First-principles data

## CrB4 (Immm), P substituting for B, 1 in 24
optB88-vdW results
density of states within about 0.4 eV of the Fermi level: 0.162 states/eV per atom

## La3Cu2Al3 (P21/m), Pb on the Al site (9-fold site), substituted fraction x = 1/12
r²SCAN+SOC results
density of states within about 0.4 eV of the Fermi level: 0.687 states/eV per atom

## LiTi3O6 (R3), neutral antisite Ti on the Li sublattice, 40-atom host supercell
DFT-PBEsol results
density of states within about 0.4 eV of the Fermi level: 0.457 states/eV per atom
net spin moment of the cell: 0.000 μB
largest spin moment on one atom: 0.000 μB

## BaPd2Al3 (P6/mmm)
DFT (LDA) results
density of states within about 0.4 eV of the Fermi level: 0.624 states/eV per atom

## Zr2WMoC4 (P2/m), neutral missing Mo atom, 32-atom host supercell
rMS-RPBEl results
density of states within about 0.4 eV of the Fermi level: 0.310 states/eV per atom

## TiMoSiC3 (P3m1), neutral antisite Mo on the Ti sublattice (site 1 of 2), 48-atom host supercell
r²SCAN+SOC results
density of states within about 0.4 eV of the Fermi level: 0.336 states/eV per atom

## Zr3PdAl3Ge2 (P31m), Si on the Ge site, substituted fraction x = 1/6
hybrid DFT (HSE06) results
density of states within about 0.4 eV of the Fermi level: 0.480 states/eV per atom

## ScZrN2 (P4/mmm), W on the Sc site, 10% W-doped
r²SCAN+SOC results
density of states within about 0.4 eV of the Fermi level: 0.245 states/eV per atom